First-principles data

| formula | space group | case | functional | result | expt. |
|---|---|---|---|---|---|
| TcAlC$_2$ | No. 194 | - | HSE | calculated least direct gap 2.23 eV | - |
| SrMgIn$_2$O$_5$ | No. 11 | - | r²SCAN | calculated least direct gap 2.29 eV | - |
| NiW$_2$O$_7$ | No. 52 | - | r2SCAN+U+rVV10 | calculated least direct gap 2.68 eV | - |
| (CH6N3)(H2AsO4) | P21/c | - | HSE06+D3 | calculated least direct gap 5.85 eV; density 2.12 g/cm³; energy above competing phases 73 meV/atom | - |
| PbSnTe$_2$ | No. 166 | - | HSE | calculated least direct gap 0.66 eV | - |
| Ca$_5$SiAs$_2$ | No. 62 | no spin | r²SCAN | calculated least direct gap 0.74 eV | - |
| CdMn$_3$Se$_4$ | No. 51 | - | HSE | calculated least direct gap 2.37 eV; density 5.84 g/cm³; energy above competing phases 74 meV/atom | - |
| NiHf$_2$O$_5$ | No. 14 | - | r2SCAN+U | calculated least direct gap 3.34 eV | - |
| CdTiN2 | Pna21 | - | HSE | calculated least direct gap 3.56 eV; calculated band gap with spin-orbit coupling 3.05 eV | - |
| SrSc$_2$O$_4$ | No. 11 | - | r²SCAN | calculated least direct gap 4.56 eV | - |
| In$_4$C$_4$PH$_{12}$F$_{13}$ | No. 160 | - | HSE | calculated least direct gap 1.31 eV; calculated band gap with spin-orbit coupling 1.12 eV | - |
| GeTeSe | No. 9 | - | r2SCAN+rVV10 | calculated least direct gap 1.46 eV | - |
| antifluorite Rb$_2$Se | No. 225 | - | LAK | calculated least direct gap 2.40 eV | - |
| Be$_3$WN$_4$ | No. 31 | - | HSE | calculated least direct gap 4.48 eV | - |
| MoTcBr$_7$ | No. 2 | - | r2SCAN+rVV10 | calculated least direct gap 1.08 eV | - |
| Ba$_2$AlIO$_6$ | No. 225 | - | HSE | calculated least direct gap 3.22 eV | - |
| LiMgIrH$_6$ | No. 216 | - | HSE | calculated least direct gap 5.27 eV; calculated band gap with spin-orbit coupling 4.50 eV | - |
| Ni$_3$TiO$_5$ | No. 147 | - | r2SCAN+U | calculated least direct gap 0.31 eV | - |
| Cu2Al2O5 | P2/c | - | r²SCAN | calculated least direct gap 0.83 eV | - |
| Zn$_2$GaMoO$_5$ | No. 160 | - | r2SCAN+U | calculated least direct gap 1.54 eV | - |
| La$_2$TiO$_5$ | No. 36 | - | HSE | calculated least direct gap 4.79 eV; calculated band gap with spin-orbit coupling 4.68 eV | - |
| CdI2-type MnO$_2$ | - | - | r2SCAN+U | calculated least direct gap 2.40 eV | MnO2 (β, P42/mnm): band gap = 0.26 eV |
| Cs2Cd3S6 | C2/c | - | HSE | calculated least direct gap 2.84 eV; calculated band gap with spin-orbit coupling 2.84 eV | - |
| ScTaO$_3$S | No. 12 | - | r2SCAN+rVV10 | calculated least direct gap 2.77 eV | - |